Computed values

| compound | system | functional | remark | initial-state O 1s binding-energy shift (relative to its element's mean in the defect-free film) [eV] | initial-state O 1s binding-energy shift (relative to the same atom without the defect) [eV] |
|---|---|---|---|---|---|
| In-Ga-Zn oxide (amorphous, 2:3:1 metal atomic ratio) | O atom (bonded to 2 In and 1 Ga; 3.10 Å from the defect) at an O vacancy (charge 0; the missing O was bonded to 2 In and 2 Ga; nearest metals In at 1.9 Å, Ga at 1.9 Å, Ga at 2.4 Å, In at 2.4 Å and In at 3.6 Å) | DFT (r2SCAN) | not checked against measurements; a learned potential made the glass; with the core hole its sign may differ | 0.30 | -0.01 |
| amorphous In-Ga mixed oxide with a molar In-to-Ga ratio of 1:5 | O atom (bonded to 1 In and 2 Ga; 2.79 Å from the defect) at interstitial H (charge -1; as a hydroxyl; nearest metals Ga at 2.4 Å, In at 2.6 Å, Ga at 2.6 Å, Ga at 2.9 Å and In at 3.2 Å) | DFT (r2SCAN) | not checked against measurements; a learned potential made the glass; metals trap two of the electrons, and in HSE06 such forms are almost never as stable as charge +1; includes a lasting rearrangement of the glass; without the cell's charged background, about 0.2 eV higher per unit of positive charge; with the core hole its sign may differ | 0.02 | 0.19 |
| In-Ga-Zn oxide (amorphous, 1:1:2 metal atomic ratio) | O atom (bonded to 1 In, 1 Ga and 2 Zn; 2.82 Å from the defect) at an O vacancy holding two H (charge +2; as one H on metal and a hydroxyl; the missing O was bonded to 2 In and 2 Zn; nearest metals Zn at 1.9 Å, In at 2.2 Å, In at 2.5 Å, Zn at 2.6 Å and Ga at 3.3 Å) | DFT (r2SCAN) | not checked against measurements; a learned potential made the glass; without the cell's charged background, about 0.2 eV higher per unit of positive charge; with the core hole its sign may differ | 0.45 | 0.21 |
| amorphous Ga2O3 | O atom (bonded to 3 Ga; 1.53 Å from the defect) at interstitial H (charge -1; as a hydroxyl; nearest metals Ga at 2.4 Å, Ga at 2.4 Å, Ga at 2.6 Å, Ga at 2.6 Å and Ga at 2.6 Å) | DFT (r2SCAN) | not checked against measurements; a learned potential made the glass; metals trap two of the electrons; includes a lasting rearrangement of the glass; without the cell's charged background, about 0.2 eV higher per unit of positive charge; with the core hole its sign may differ | -0.24 | 0.21 |